Formula, System, Functional, Remark, Result
amorphous Ga-Zn oxide (Ga:Zn = 1:2), H on metal at an O vacancy holding one H (charge +1), HSE06 on r²SCAN geometries, "such values missed their lab check, which had only other elements; a learned potential made the glass; some sites include a lasting rearrangement of the glass", size of the quadrupole coupling C_Q of ²H (mean over 21 sites) 0.067 MHz; size of the quadrupole coupling C_Q of ²H (lowest of 21 sites) 0.038 MHz; size of the quadrupole coupling C_Q of ²H (highest of 21 sites) 0.092 MHz; scatter (1σ) of the size of the quadrupole coupling C_Q of ²H (over 21 sites) 0.013 MHz; size of the quadrupole coupling C_Q of ²H (mean over the 13 sites where it's bonded to 1 Ga and 1 Zn) 0.069 MHz; size of the quadrupole coupling C_Q of ²H (mean over the 5 sites where it's bonded to 2 Zn) 0.057 MHz
"amorphous multicomponent oxide with In, Ga and Zn cations in a mole ratio of 2:1:2", H on metal at an O vacancy holding one H (charge -1; with two electrons trapped on metals), r2SCAN, "such values missed their lab check, which had only other elements; a learned potential made the glass; most sites may ionize in a larger cell; some sites aren't minima in HSE06; some sites include a lasting rearrangement of the glass; most sites are probably less stable than at charge +1", size of the quadrupole coupling C_Q of ²H (mean over the 5 sites where it's bonded to 2 In and 1 Zn) 0.046 MHz; size of the quadrupole coupling C_Q of ²H (mean over the 3 sites where it's bonded to 2 Zn) 0.063 MHz
In2O3 in the amorphous phase, hydroxyl's H at an O vacancy holding two H (charge +2), HSE06 on r²SCAN geometries, "such values missed their lab check, which had only other elements; a learned potential made the glass", size of the quadrupole coupling C_Q of ²H (mean over 7 sites) 0.260 MHz; size of the quadrupole coupling C_Q of ²H (lowest of 7 sites) 0.222 MHz; size of the quadrupole coupling C_Q of ²H (highest of 7 sites) 0.289 MHz; scatter (1σ) of the size of the quadrupole coupling C_Q of ²H (over 7 sites) 0.025 MHz
non-crystalline In-Zn oxide of metal composition In:Zn = 2:1, H on metal at interstitial H (charge -1), LAK on r²SCAN geometries, "such values missed their lab check, which had only other elements; a learned potential made the glass; some sites may ionize in a larger cell; some sites aren't minima in HSE06; some sites include a lasting rearrangement of the glass; most sites probably have a lower form", size of the quadrupole coupling C_Q of ²H (mean over 33 sites) 0.055 MHz; size of the quadrupole coupling C_Q of ²H (lowest of 33 sites) 0.020 MHz; size of the quadrupole coupling C_Q of ²H (highest of 33 sites) 0.087 MHz; scatter (1σ) of the size of the quadrupole coupling C_Q of ²H (over 33 sites) 0.016 MHz; size of the quadrupole coupling C_Q of ²H (mean over the 13 sites where it's bonded to 2 In) 0.058 MHz; size of the quadrupole coupling C_Q of ²H (mean over the 9 sites where it's bonded to 1 In and 1 Zn) 0.058 MHz
"amorphous multicomponent oxide with In, Ga and Zn cations in a mole ratio of 1:3:6", hydroxyl's H at interstitial H (charge +1), HSE06 on r²SCAN geometries, "such values missed their lab check, which had only other elements; a learned potential made the glass; some sites aren't minima in HSE06; some sites include a lasting rearrangement of the glass", size of the quadrupole coupling C_Q of ²H (mean over the 3 sites where its O is bonded to 1 In and 1 Zn) 0.261 MHz; size of the quadrupole coupling C_Q of ²H (mean over the 6 sites where its O is bonded to 1 In and 2 Zn) 0.218 MHz; size of the quadrupole coupling C_Q of ²H (mean over the 8 sites where its O is bonded to 3 Zn) 0.215 MHz
non-crystalline In-Zn oxide of metal composition In:Zn = 5:1, H on metal at an O vacancy holding two H (charge 0), r2SCAN, "such values missed their lab check, which had only other elements; a learned potential made the glass; some sites aren't minima in HSE06; some sites include a lasting rearrangement of the glass", size of the quadrupole coupling C_Q of ²H (mean over the 5 sites where it's bonded to 1 In and 1 Zn) 0.046 MHz
"amorphous multicomponent oxide with In, Ga and Zn cations in a mole ratio of 1:1:4", H on metal at an O vacancy holding one H (charge +1), LAK on r²SCAN geometries, "such values missed their lab check, which had only other elements; a learned potential made the glass; some sites include a lasting rearrangement of the glass", size of the quadrupole coupling C_Q of ²H (mean over 18 sites) 0.054 MHz; size of the quadrupole coupling C_Q of ²H (lowest of 18 sites) 0.036 MHz; size of the quadrupole coupling C_Q of ²H (highest of 18 sites) 0.099 MHz; scatter (1σ) of the size of the quadrupole coupling C_Q of ²H (over 18 sites) 0.017 MHz; size of the quadrupole coupling C_Q of ²H (mean over the 6 sites where it's bonded to 1 Ga and 1 Zn) 0.065 MHz; size of the quadrupole coupling C_Q of ²H (mean over the 3 sites where it's bonded to 2 Zn) 0.048 MHz
"amorphous multicomponent oxide with In, Ga and Zn cations in a mole ratio of 10:1:1", H on metal at an O vacancy holding one H (charge +1), LAK on r²SCAN geometries, "such values missed their lab check, which had only other elements; a learned potential made the glass; some sites aren't minima in HSE06", size of the quadrupole coupling C_Q of ²H (mean over 21 sites) 0.054 MHz; size of the quadrupole coupling C_Q of ²H (lowest of 21 sites) 0.025 MHz; size of the quadrupole coupling C_Q of ²H (highest of 21 sites) 0.069 MHz; scatter (1σ) of the size of the quadrupole coupling C_Q of ²H (over 21 sites) 0.013 MHz; size of the quadrupole coupling C_Q of ²H (mean over the 13 sites where it's bonded to 2 In) 0.053 MHz; size of the quadrupole coupling C_Q of ²H (mean over the 4 sites where it's bonded to 1 In and 1 Ga) 0.065 MHz
amorphous In-Ga-Zn oxide (In:Ga:Zn = 1:2:1), H on metal at interstitial H (charge -1), r2SCAN, "such values missed their lab check, which had only other elements; a learned potential made the glass; most sites include a lasting rearrangement of the glass; most sites probably have a lower form", size of the quadrupole coupling C_Q of ²H (mean over 31 sites) 0.066 MHz; size of the quadrupole coupling C_Q of ²H (lowest of 31 sites) 0.031 MHz; size of the quadrupole coupling C_Q of ²H (highest of 31 sites) 0.102 MHz; scatter (1σ) of the size of the quadrupole coupling C_Q of ²H (over 31 sites) 0.016 MHz; size of the quadrupole coupling C_Q of ²H (mean over the 7 sites where it's bonded to 1 Ga) 0.075 MHz; size of the quadrupole coupling C_Q of ²H (mean over the 11 sites where it's bonded to 1 Ga and 1 Zn) 0.061 MHz
"amorphous multicomponent oxide with In, Ga and Zn cations in a mole ratio of 5:1:6", H on metal at an O vacancy holding two H (charge +2), r2SCAN, "such values missed their lab check, which had only other elements; a learned potential made the glass; some sites include a lasting rearrangement of the glass", size of the quadrupole coupling C_Q of ²H (mean over 7 sites) 0.062 MHz; size of the quadrupole coupling C_Q of ²H (lowest of 7 sites) 0.040 MHz; size of the quadrupole coupling C_Q of ²H (highest of 7 sites) 0.085 MHz; scatter (1σ) of the size of the quadrupole coupling C_Q of ²H (over 7 sites) 0.014 MHz
non-crystalline Ga-Zn oxide of metal composition Ga:Zn = 5:1, H on metal at an O vacancy holding one H (charge +1), LAK on r²SCAN geometries, "such values missed their lab check, which had only other elements; a learned potential made the glass; some sites include a lasting rearrangement of the glass", size of the quadrupole coupling C_Q of ²H (mean over the 3 sites where it's bonded to 1 Ga and 1 Zn) 0.085 MHz
amorphous InGaZnO4 (cooled at 270 K/ps), hydroxyl's H at interstitial H (charge +1), HSE06 on r²SCAN geometries, "such values missed their lab check, which had only other elements; a learned potential made the glass; some sites include a lasting rearrangement of the glass", size of the quadrupole coupling C_Q of ²H (mean over 36 sites) 0.249 MHz; size of the quadrupole coupling C_Q of ²H (lowest of 36 sites) 0.129 MHz; size of the quadrupole coupling C_Q of ²H (highest of 36 sites) 0.309 MHz; scatter (1σ) of the size of the quadrupole coupling C_Q of ²H (over 36 sites) 0.047 MHz; size of the quadrupole coupling C_Q of ²H (mean over the 7 sites where its O is bonded to 2 In and 1 Zn) 0.257 MHz
amorphous In-Zn oxide (In:Zn = 1:1), hydroxyl's H at interstitial H (charge +1), LAK on r²SCAN geometries, "such values missed their lab check, which had only other elements; a learned potential made the glass; some sites aren't minima in HSE06; some sites include a lasting rearrangement of the glass", size of the quadrupole coupling C_Q of ²H (mean over the 6 sites where its O is bonded to 1 In and 2 Zn) 0.233 MHz; size of the quadrupole coupling C_Q of ²H (mean over the 4 sites where its O is bonded to 3 Zn) 0.198 MHz
"amorphous multicomponent oxide with In, Ga and Zn cations in a mole ratio of 4:1:1", H on metal at interstitial H (charge -1), r2SCAN, "such values missed their lab check, which had only other elements; a learned potential made the glass; some sites aren't minima in HSE06; some sites include a lasting rearrangement of the glass; most sites probably have a lower form", size of the quadrupole coupling C_Q of ²H (mean over 28 sites) 0.056 MHz; size of the quadrupole coupling C_Q of ²H (lowest of 28 sites) 0.028 MHz; size of the quadrupole coupling C_Q of ²H (highest of 28 sites) 0.079 MHz; scatter (1σ) of the size of the quadrupole coupling C_Q of ²H (over 28 sites) 0.015 MHz; size of the quadrupole coupling C_Q of ²H (mean over the 7 sites where it's bonded to 2 In) 0.052 MHz